Simulation summary

Within GAM, In2Mg2Br5Cl (I4/mmm, No. 139) (remark: doubtful) is found to have a mh* (harmonic average over directions) of 1.282 m_0.

Within PET-MAD-S 1.6+D3(BJ) (machine-learned potential), Al4Te2SeS (R3m, No. 160) is found to have a lowest ω_opt(Γ) (< 0 if imaginary) of 21.68 cm⁻¹.

VF5 (Cc, No. 9) (pressure: 1 GPa) was studied in r²SCAN+D3(BJ) (remark: doubtful: two programs disagree under rVV10), where its a-axis lattice constant equals 7.284 Å, its unit-cell edge length b equals 5.907 Å, its unit cell dimension c equals 7.570 Å, its minimum distance from F to its nearest neighbors equals 1.697 Å and its volumetric strain equals -6.283 %.

Within DFT (r2SCAN), Cu5La (F-43m, No. 216) is found to have a cell volume per atom of 15 Å³ per atom.

Within hybrid DFT (HSE06), NbLaBa2O6 (I4/m, No. 87) (uniaxially strained by -0.8% along [100]) is found to have a unit cell dimension c of 8.741 Å, a density of 6.258 g/cm^3, an average nearest-neighbour interatomic distance of 2.183 Å, a minimum distance from La to its nearest neighbors of 2.372 Å, a maximum first-shell bond length around lanthanum of 2.382 Å and a mean strain normal to the load axis of 0.249 %.

wurtzite BeS (pressure: 3 GPa) was studied in DFT (r2SCAN) (remark: without LO-TO splitting), where its highest-frequency Γ mode without LO–TO splitting equals 626 cm⁻¹.

Ru3Pt (Pm-3m, No. 221) was studied in DFT (r2SCAN), where its formation energy equals 0.1 eV per atom.

Within DFT (LDA), In2Te5 (C2/m, No. 12) (uniaxially strained by +2.25% along [010]) is found to have a strain-induced change in total energy of 2.361 meV atom⁻¹ and a σ (uniaxial, tension positive) of 1.044 GPa.

Within DFT (LDA), MoW2VSi8 (P4/mmm, No. 123) is found to have a formation energy of -0.5 eV per atom.

Within DFT (r2SCAN), Mg2CaH6 (P4/mmm, No. 123) (+0.8% (110) biaxial strain) is found to have a cell volume per atom of 12 Å³ per atom.

Ga2AlP3 (Pmm2) was studied in WC, where its calculated Eg^dir equals 1.509 eV.

Ca2Ga2O5 (Ima2) was studied in TM (remark: doubtful: the cell isn't fully relaxed), where its cell volume per atom equals 12 Å³ per atom.